Calculated properties

RbInBr4 [I41/a] by r²SCAN+rVV10 => magnetization M 0.0 μB per atom
VPdAsO6 [P312, No. 149] by r²SCAN+U => magnetization M 0.0 μB per atom
CdMg4BaP4 [P-3m1, No. 164] by r2SCAN => theoretical min. direct gap 1.72 eV
Co2LiF5 [I4_1/amd, No. 141] by a study of an altermagnet's splitting in HSE06 (with r²SCAN+U's k-mesh correction) (remark: from a coarse k-mesh) => average altermagnetic spin splitting (HSE06) 0.051 eV